Calculated properties

dizirconium silicide (Zr2Si) (I4/mcm), (101) single crystal, in-plane transport perpendicular to [11-1], fully diffuse surface scattering (p = 0); r2SCAN + a Boltzmann size-effect model (remark: not checked against measurements; its bulk resistivity comes from a calculation that missed its lab check); electrical resistivity as a 5 nm thin film at 295 K 59.1 micro-ohm cm; electrical resistivity as a 10 nm thin film at 295 K 44.0 micro-ohm cm; electrical resistivity as a 20 nm thin film at 295 K 36.0 micro-ohm cm
D022 tantalum trialuminide, (001)-oriented D0_22 single crystal, current direction [100], completely diffuse boundary scattering at the surfaces; r2SCAN + a Boltzmann size-effect model (remark: not checked against measurements; its bulk resistivity comes from a calculation that missed its lab check); electrical resistivity as a 5 nm thin film at 295 K 57.2 micro-ohm cm; electrical resistivity as a 10 nm thin film at 295 K 41.5 micro-ohm cm; electrical resistivity as a 20 nm thin film at 295 K 32.8 micro-ohm cm
Ru2Si (Pnma), (101) top surface, current along [010], single crystal with fully diffuse surfaces; r2SCAN + a Boltzmann size-effect model (remark: not checked against measurements; its bulk resistivity comes from a calculation that missed its lab check); electrical resistivity as a 5 nm thin film at 295 K 33.4 micro-ohm cm; electrical resistivity as a 10 nm thin film at 295 K 29.5 micro-ohm cm; electrical resistivity as a 20 nm thin film at 295 K 27.6 micro-ohm cm
LaPt (Cmcm), averaged over orientations, single crystal with fully diffuse surfaces; r2SCAN + spin-orbit coupling + a Boltzmann size-effect model (remark: not checked against measurements; its bulk resistivity comes from a calculation that missed its lab check); electrical resistivity as a 5 nm thin film at 295 K 38.0 micro-ohm cm; electrical resistivity as a 10 nm thin film at 295 K 30.6 micro-ohm cm; electrical resistivity as a 20 nm thin film at 295 K 26.9 micro-ohm cm; electrical resistivity as a 50 nm thin film at 295 K 24.8 micro-ohm cm
Cd3In (Pm-3m), (001) single crystal, in-plane transport perpendicular to [100], fully diffuse surface scattering (p = 0); PBEsol + a Boltzmann size-effect model (remark: not checked against measurements; its bulk resistivity comes from a calculation that missed its lab check; the lattice has imaginary phonons at 295 K in one or more functionals); electrical resistivity as a 5 nm thin film at 295 K 16.2 micro-ohm cm; electrical resistivity as a 10 nm thin film at 295 K 12.1 micro-ohm cm; electrical resistivity as a 20 nm thin film at 295 K 9.87 micro-ohm cm
half-Heusler MgPdSb (F-43m), (110) top surface, current in that plane and perpendicular to [1-10], single crystal with fully diffuse surfaces; r2SCAN + a Boltzmann size-effect model (remark: not checked against measurements; its bulk resistivity comes from a calculation that missed its lab check); electrical resistivity as a 5 nm thin film at 295 K 18.8 micro-ohm cm; electrical resistivity as a 10 nm thin film at 295 K 14.9 micro-ohm cm; electrical resistivity as a 20 nm thin film at 295 K 12.7 micro-ohm cm
MgAlSi (Pnma), grain-boundary-free, perfectly rough surfaces (p = 0), orientationally averaged; PBEsol + a Boltzmann size-effect model (remark: not checked against measurements; its bulk resistivity comes from a calculation that missed its lab check); electrical resistivity as a 5 nm thin film at 295 K 33.7 micro-ohm cm; electrical resistivity as a 10 nm thin film at 295 K 24.9 micro-ohm cm; electrical resistivity as a 20 nm thin film at 295 K 20.0 micro-ohm cm; electrical resistivity as a 50 nm thin film at 295 K 17.0 micro-ohm cm
NiAs-type IrSn, grain-boundary-free, perfectly rough surfaces (p = 0), orientationally averaged; PBEsol + a Boltzmann size-effect model (remark: not checked against measurements; its bulk resistivity comes from a calculation that missed its lab check); electrical resistivity as a 5 nm thin film at 295 K 21.4 micro-ohm cm; electrical resistivity as a 10 nm thin film at 295 K 16.1 micro-ohm cm; electrical resistivity as a 20 nm thin film at 295 K 13.2 micro-ohm cm; electrical resistivity as a 50 nm thin film at 295 K 11.4 micro-ohm cm